At the DFT-r2SCAN level, triclinic La2Y3Co (P-1, No. 2) shows an electrons per atom (filled shells, La 5d) of 2.4, a band centre from the Fermi level (filled shells, La 5d) of -1.01 eV, an electrons per atom (filled shells, La 4f) of 0.1, a band centre from the Fermi level (filled shells, La 4f) of -0.75 eV, an electrons per atom (filled shells, Y 4d) of 2.0 and a band centre from the Fermi level (filled shells, Y 4d) of -1.21 eV. At the r2SCAN+rVV10 shifted to the HSE06 gap level, triclinic C17H18O (P-1, No. 2) shows a refractive index at long wavelengths of 1.77, an electronic permittivity of 3.12, a refractive index at 589 nm of 1.81, a birefringence at long wavelengths of 0.302, a birefringence at 589 nm of 0.353 and a Abbe number of 22. At the DFT-HSE06 level, triclinic C15H11BrO3S (P-1, No. 2) shows a calculated least direct gap of 3.92 eV and a calculated band gap with spin-orbit coupling of 3.90 eV. At the r2SCAN+rVV10 level, NaAsF4 (P21/c) shows a volume of 14.6 Å³ per atom.